| formula | case | functional | remark | reaction energy of the ligand's uptake [eV] |
|---|---|---|---|---|
| α-AlF3(01-12), six-coordinated site | reaction Al(CF3COO)* + F* + CF3COOH(g) → Al(CF3COO)2* + HF(g) at a top Al atom (originally bonded to 6 F), A = 1.92 nm² per surface cell | r2SCAN+rVV10 | not checked against measurements; a state may be metastable | -0.09 |